compound	symmetry	system	functional	remark	result
Cu2ZnSnSSe3	P1	Cl-on-S substitution, 1 in 4	SCAN+rVV10	doubtful: it includes the strain energy of another functional's geometry	energy of substitution 0.39 eV
Ga4As3Bi	C2	Zn-on-Ga substitution (next to 2 As and 2 Bi), 1 in 24	r2SCAN meta-GGA	-	energy of substitution 0.30 eV
Ca3PClBr2	P4/mmm	-	WC	-	B_0 41 GPa
Ru3Ni2Al5	P2/m	-	SevenNet-l3i5 (machine-learned potential)	-	B_0 214 GPa
Li2MgTiO4	I-4m2	neutral Li interstitial, 40-atom cell	B3LYP	doubtful	net μ_spin per cell 0.500 Bohr magnetons; maximum atom-resolved spin moment 0.300 Bohr magnetons
TiSiO4	F-43m	Hf-on-Ti substitution, 25% Hf	DD-r2SCANH	-	calculated width of the largest electronic gap close to E_F 8.631 eV; calculated HOMO-LUMO gap 8.631 eV
SrNi3Al2	P6/mmm	Zn-on-Al substitution, 1 in 12	PET-OMat-S (machine-learned potential)	-	energy of substitution 0.57 eV
Ru2ZnAl3	P4/mmm	(110) surface, 8.8 Å film	r2SCAN-L	-	calculated VBM–CBM gap 0.00 eV
beta-SiC	-	Re-on-Si substitution, 1 in 27	SCAN	doubtful: the moment doesn't fit the electron count, so bands are partly filled on this k-mesh	net μ_spin per cell 2.334 Bohr magnetons; maximum atom-resolved spin moment 1.548 Bohr magnetons
Al3In5O12	Imm2	-	r2SCAN meta-GGA	doubtful: the cell and its end members may not have kept one structure	mixing energy relative to Al2O3 and In2O3 in the P63/mmc structure 143.3 meV per atom
In3GaO6	R-3	Mg-on-Ga substitution (site 1 of 2), 1 in 4	r2SCAN-L	-	calculated width of the largest electronic gap close to E_F 1.799 eV; calculated HOMO-LUMO gap 0.000 eV
TiTaC2 (10-10)	P-3m1	8.9 Å film	MS-PBEl	doubtful: it includes the strain energy of another functional's geometry	E_surf 3.72 J m-2